| crystal | space group | case | functional | remark | result |
|---|---|---|---|---|---|
| gas-phase abstraction Cu(dmap)2 + CH<sub>3</sub> → Cu(CH<sub>3</sub>N(CH<sub>3</sub>)CHCH(CH<sub>3</sub>)O)(dmap) + CH<sub>4</sub> | - | dmap: 1-dimethylamino-2-propoxide | ωB97X-D3(BJ) | - | Hirshfeld stockholder charge on the first product's copper atom 0.47 e; distance between the newly bonded C and H atoms in the second product 1.10 Å; Mayer bond order of the new C-H bond in the second product 1.00; Hirshfeld charge on C in the second product -0.17 e |
| antipolar orthorhombic (Pbca) Hf<sub>0.5</sub>Zr<sub>0.5</sub>O<sub>2</sub> doped with 3.12 cat.% Ba, charge-compensated by oxygen vacancies on 1.56% of the O sites | - | coherent with the (001) plane of the polar phase at +3% biaxial strain, in its own most stable orientation, one SQS supercell (Zr<sub>16</sub>Hf<sub>15</sub>BaO<sub>63</sub>) | r2SCAN+rVV10 | - | CN_eff(O) 3.3; mean O bond length 2.153 Å |
| rhombohedral Sb<sub>2</sub>Te<sub>3</sub> | #166 | tetradymite structure, uniaxial tension along [10-10], other stresses relaxed | r2SCAN+rVV10 | - | true axial stress σ<sub>t</sub> under 1% tensile strain 0.58 GPa; true axial stress σ<sub>t</sub> under 2.5% tensile strain 1.39 GPa; true axial stress σ<sub>t</sub> under 5% tensile strain 2.65 GPa |
| beta-SiC | - | Mn replacing Si (MnSi), 1×10^20 uncharged defects per cm³, each with 3 unpaired electrons | HSE06 (partly with r2SCAN force constants) + T-matrix and Boltzmann transport | the same calculation in r2SCAN missed its lab check; leaves out scattering by the defect's spin or reorientation; rough, as its electronic state depends on the k-points; rough, as a distortion around the defect is nearly unstable | mean defect scattering rate of 2 THz phonons 2900 ns⁻¹; mean defect scattering rate of 3 THz phonons 360 ns⁻¹; mean defect scattering rate of 4 THz phonons 210 ns⁻¹; mean defect scattering rate of 6 THz phonons 310 ns⁻¹; mean defect scattering rate of 8 THz phonons 180 ns⁻¹; mean defect scattering rate of 12 THz phonons 91 ns⁻¹ |
| gaseous TiCl3(OSiMe3) | - | name: trichloro(trimethylsiloxo)titanium | G0W0@ωB97X-D3(BJ)//ωB97X-D3(BJ) | not checked against measurements | binding energy of the occupied level numbered 1 from the HOMO, degenerate sets counted once 11.2 eV; binding energy of the occupied level numbered 2 from the HOMO, degenerate sets counted once 11.4 eV; binding energy of the occupied level numbered 3 from the HOMO, degenerate sets counted once 11.8 eV; binding energy of the occupied level numbered 4 from the HOMO, degenerate sets counted once 12.5 eV; binding energy of the occupied level numbered 5 from the HOMO, degenerate sets counted once 13.0 eV; binding energy of the occupied level numbered 6 from the HOMO, degenerate sets counted once 13.4 eV |
| O_i defect in amorphous In-Ga-Zn oxide, cation ratio In:Ga:Zn = 4:1:1 | - | averaged across sites, E<sub>F</sub> at the CBM, relative to half the O<sub>2</sub> energy | HSE06 hybrid DFT | a learned potential made the glass; not checked against measurements, and a related check on crystals missed | formation energy of the defect in the -2 charge state -0.74 eV |
| CCN* → CN* + C* on Al/Co-terminated CoAl(110) | - | - | harmonic transition-state theory on r2SCAN+rVV10//rev-vdW-DF2 | the same calculation in rev-vdW-DF2 missed its lab check on barriers; the slab's lower magnetic state isn't used | log10 k<sub>b</sub> (s⁻¹ per site, unit coverages) at 300 °C -5.3 |
| amorphous In-Ga-O with In:Ga = 2:1 | - | O atom (bonded to 3 In and 1 Ga; 2.56 Å from the defect) at an O vacancy holding two H (charge +2; as one H on metal and a hydroxyl; the missing O was bonded to 4 In; nearest metals In at 2.1 Å, In at 2.2 Å, In at 2.5 Å, In at 2.6 Å and Ga at 3.6 Å) | r2SCAN meta-GGA | such values missed their lab check; a learned potential made the glass; the sign means little, as η is near 1 | ¹⁷O NMR quadrupolar coupling parameter C_Q 1.93 MHz; asymmetry parameter η of the electric field gradient tensor 0.94 |
| wurtzite AlN | P63mc | Mg on Al's site next to Y on Al's site, charge +1, spin 1, about C1 symmetry, nucleus: Al with 4 N at 1.86 to 1.94 Å, 4.69 Å from the atom with the most spin | HSE06 hybrid DFT | the isotropic part lacks core polarization | smallest-magnitude principal component of A(²⁷Al) -11.1 MHz; aluminum-27 A-tensor principal value ranked second by magnitude -13.8 MHz; largest-magnitude principal value of the ²⁷Al hyperfine tensor -14.0 MHz |
| amorphous Ga-Zn-O with Ga:Zn = 2:1 | - | Ga atom (bonded to 4 O; 3.37 Å from the defect) at interstitial H (charge -1; as a hydroxyl; nearest metals Ga at 2.4 Å, Zn at 2.5 Å, Zn at 2.7 Å, Ga at 3.2 Å and Ga at 3.2 Å) | r2SCAN meta-GGA | such values missed their lab check; a learned potential made the glass; metals trap two of the electrons | ⁷¹Ga NMR quadrupolar coupling parameter C_Q 9.8 MHz; asymmetry parameter η of the electric field gradient tensor 0.51 |
| HfO2 | Pca21 | Al on Hf's site next to Ti on Hf's site, charge 0, spin 1/2, about C1 symmetry, nucleus: Ti with 7 O at 1.84 to 2.70 Å, part of the defect, 2.7 Å from the atom with the most spin | r2SCAN on HSE06 geometries | not checked against measurements; a lower, rearranged state exists; the electron may be partly the host's own | e²qQ/h of ⁴⁷Ti 45.2 MHz |
| a shorted capacitor of polar (Pca21) ZrO2 (111) between Re(0001) electrodes | - | 6 cation planes thick, hcp Re strained to fit the film, abrupt single-domain model, polarization counted from cubic fluorite | r2SCAN+rVV10 | not checked against measurements | out-of-plane polarization ratio P<sub>mid</sub>-film/P<sub>bulk</sub> 94 % |
| tetragonal Ta<sub>4</sub>N<sub>5</sub> | #87 | O in an interstitial position (O<sub>i</sub>), at 1 bar O<sub>2</sub>, assuming no compound formation | RPBE on rescaled r2SCAN geometries | not checked against measurements | base-10 logarithm of the solid solubility of oxygen at 100 °C in atoms per matrix atom -22.8; base-10 logarithm of the solid solubility of oxygen at 400 °C in atoms per matrix atom -14.9; base-10 logarithm of the solid solubility of oxygen at 800 °C in atoms per matrix atom -11.2 |
| In<sub>2</sub>O<sub>3</sub>:Pb (Ia-3, 6.25% of In sites, [Pb] = 1.9×10²¹ cm⁻³) | - | uncharged dopants in a regular array, each next to 6 oxygen atoms, r2SCAN lattice as before doping, point symmetry 2 at the dopant, SOC ignored | HSE06 on r2SCAN geometries | not checked against measurements; another form is close in energy, and other methods may prefer it; a negative gap means that bands overlap; its carriers are neither clearly free nor bound | theoretical occupied–unoccupied gap of the doped cell on the sampled k-grid -0.492 eV |
| amorphous Ga<sub>2</sub>O<sub>3</sub> (a-Ga<sub>2</sub>O<sub>3</sub>) | - | O atom (bonded to 3 Ga; 2.82 Å from the defect) at an O vacancy holding one H (charge +1; as H on metal; the missing O was bonded to 3 Ga; nearest metals Ga at 1.7 Å, Ga at 2.1 Å, Ga at 2.3 Å, Ga at 3.3 Å and Ga at 3.3 Å) | LAK on r2SCAN geometries | such values missed their lab check; a learned potential made the glass | ¹⁷O NMR quadrupolar coupling parameter C_Q 5.76 MHz |
| amorphous Ga-Zn-O with Ga:Zn = 1:5 | - | O atom (bonded to 4 Zn; 2.85 Å from the defect) at an O vacancy holding one H (charge -1; as H on metal; the missing O was bonded to 1 Ga and 2 Zn; nearest metals Ga at 1.5 Å, Zn at 1.5 Å, Zn at 1.9 Å, Zn at 3.1 Å and Zn at 3.2 Å) | LAK on r2SCAN geometries | such values missed their lab check; a learned potential made the glass; it may ionize in a larger cell; metals trap two of the electrons, and in HSE06 such forms are almost never as stable as charge +1 | ¹⁷O NMR quadrupolar coupling parameter C_Q 4.36 MHz |